First-principles data

We ran PBE on a neutral Sb vacancy (site 3 of 4) in Sb4SeTe5 [P1] (30-atom cell, from the pure elements) and found that its formation energy is 1.74 eV.
We ran PET-MAD-S 1.6 (machine-learned potential) on neutral Ag on the Cu site in AgCuNiAl [F-43m] (32-atom cell, from the pure elements) and found that its formation energy is 0.52 eV.
We ran PBEsol on a neutral Ge vacancy in rutile GeO2 [P42/mnm] (24-atom cell, Ge-rich) and found that its formation energy is 11.74 eV.
We ran MACE-MPA-0 (machine-learned potential) on neutral Ga on the In site in InGa2As2Sb [P3m1] (24-atom cell, from the pure elements) and found that its formation energy is -0.15 eV.
When a neutral Mo vacancy in TaMoSe4 [P-6m2] (24-atom cell, from the pure elements) is calculated with r2SCAN (remark: doubtful: it includes the strain energy of another functional's geometry), the formation energy is 5.26 eV.
We ran r2SCAN on a neutral P vacancy (site 2 of 3) in Ga5P3AsSb [Cm] (30-atom cell, from the pure elements) and found that its formation energy is 3.78 eV.
When a neutral C interstitial in rock-salt TiN [Fm-3m] (32-atom cell, Ti-rich) is calculated with PBEsol, the formation energy is 5.79 eV.
We ran rVV10 on neutral Al on the N site in inverse perovskite Sc3AlN (40-atom cell, from the pure elements) (remark: doubtful: it includes the strain energy of another functional's geometry) and found that its formation energy is 10.10 eV.